DD-PBE0 gives a-InGaZnO (In:Ga:Zn = 4:2:3) with one O atom replaced by Cl (original O-site coordination: 1 Zn + 3 In at 2.08, 2.11, 2.18 and 2.21 Å, respectively) (remark: a learned potential made the glass; not checked against measurements; one site in one model) an energy change on filling the oxygen vacancy from ½Cl2 (charge 0 before and +1 after, Fermi level at the conduction band edge, negative if favourable) of -1.03 eV and an energy change on filling the oxygen vacancy from ½Cl2 (charge +2 before and +1 after, Fermi level at the conduction band edge, negative if favourable) of -1.57 eV. HSE06 (relaxed in HSE06) gives N on O's site in amorphous In2O3 (at an O site originally bonded to In at 2.07 Å, In at 2.08 Å, In at 2.14 Å) (remark: a learned potential made the glass; not checked against measurements, and a related check on crystals missed; one site in one model) an energy change on filling the oxygen vacancy from ½N2 (charge 0 before and -1 after, Fermi level at the conduction band edge, negative if favourable) of 1.47 eV and an energy change on filling the oxygen vacancy from ½N2 (charge +2 before and -1 after, Fermi level at the conduction band edge, negative if favourable) of 2.48 eV. HSE06 (relaxed in HSE06) gives a-InGaZnO (In:Ga:Zn = 1:3:2) with one O atom replaced by N (on a threefold-coordinated O site with Ga (1.82, 1.88 Å) and Zn (1.94 Å) neighbors in the pristine host) (remark: a learned potential made the glass; not checked against measurements, and a related check on crystals missed; one site in one model) an energy change on filling the oxygen vacancy from ½N2 (charge 0 before and -1 after, Fermi level at the conduction band edge, negative if favourable) of 0.01 eV and an energy change on filling the oxygen vacancy from ½N2 (charge +2 before and -1 after, Fermi level at the conduction band edge, negative if favourable) of -1.40 eV. HSE06 (relaxed in HSE06) gives a single N-for-O substitution in an amorphous InGaZnO4 model obtained by cooling at 270 K ps⁻¹ (nearest neighbors of the original O atom: Ga (1.83 Å), Zn (2.02 Å), In (2.14 Å), In (2.21 Å)) (remark: a learned potential made the glass; not checked against measurements, and a related check on crystals missed; one site in one model) an energy change on filling the oxygen vacancy from ½N2 (charge 0 before and -1 after, Fermi level at the conduction band edge, negative if favourable) of -0.18 eV and an energy change on filling the oxygen vacancy from ½N2 (charge +2 before and -1 after, Fermi level at the conduction band edge, negative if favourable) of -0.61 eV.